We ran DFT (r2SCAN) on tetragonal MgBeSi₂As₄ (#82) and found that its electron band mass is 0.38 m₀.
We ran DFT-PBEsol on half-Heusler NbIrGe and found that its electron band mass is 0.22 m₀.
When monoclinic K₂SnCl₂I₄ (#12) is calculated with rev-vdW-DF2, the electron band mass is 0.36 m₀.
When BaBS3 (P1) is calculated with mBEEF, the electron band mass is 1.21 m₀.
When rhombohedral MgLaLuSiO₆ (#146) is calculated with r2SCAN+D3(BJ)-ATM, the electron band mass is 2.71 m₀.
We ran DFT-PBEsol on monoclinic SnGeSi₂O₈ (#10) and found that its electron band mass is 0.30 m₀.
When tetragonal CdZn₂SSe₂ (#119) is calculated with PBEsol+D3, the electron band mass is 0.11 m₀.
We ran optB86b-vdW on MgGa2SnAs4 (I-42m) (remark: doubtful: the gap is so narrow that the bands may be inverted) and found that its electron band mass is 0.02 m₀.
When tetragonal SrAl₂S₄ (#97) is calculated with TASK (remark: doubtful), the electron band mass is 0.57 m₀.
We ran hybrid DFT (HSE06) on rhombohedral Cd₆HgSe₃Te₄ (#160) and found that its electron band mass is 0.08 m₀.
When cubic KNaRbIrH₆ (#216) is calculated with DFT-PBEsol, the electron band mass is 0.44 m₀.
When trigonal RbZnSbCl₆ (#149) is calculated with r2SCAN+rVV10, the electron band mass is 1.26 m₀.
When hexagonal CsRbSc₂O₄ (#187) is calculated with N12, the electron band mass is 0.50 m₀.
When Sc4Ga3N7 (R-3m) is calculated with hybrid DFT (HSE06), the electron band mass is 0.36 m₀.
We ran SG4 on orthorhombic Be₃CdSe₂Te₂ (#42) and found that its electron band mass is 0.35 m₀.
We ran DFT-PBEsol on orthorhombic ZnSiO₃ (#38) and found that its electron band mass is 0.41 m₀.
When orthorhombic MgScGaO₄ (#74) is calculated with DFT (LDA), the electron band mass is 0.40 m₀.
We ran r2SCAN+D3(BJ)-ATM on monoclinic Rb₄H₂O₂BrCl (#6) and found that its electron band mass is 0.42 m₀.
When Li2ThGeSe4 (P2/m) is calculated with DFT (r2SCAN), the electron band mass is 0.75 m₀.
We ran DFT (r2SCAN) on ThTlInF6 (P-6) and found that its electron band mass is 0.56 m₀.
When rhombohedral LiN₃ (#166) is calculated with MS1, the electron band mass is 1.77 m₀.
When tetragonal Ca₃BiBrCl₂ (#123) is calculated with r2SCAN+D4, the electron band mass is 0.41 m₀.
We ran DFT (LDA) on orthorhombic Li₂SiSe₃ (#44) (remark: doubtful) and found that its electron band mass is 0.38 m₀.
When monoclinic ZnCd₃As₄O₁₄ (#5) is calculated with DFT (r2SCAN), the electron band mass is 0.31 m₀.